Calculated properties

## Ca₃FeRhO₆ (R3̄c)
r²SCAN results
magnetic moment: 0.00 μB/atom

## SnTe (Cmcm)
r2SCAN+rVV10 results
magnetic moment: 0.00 μB/atom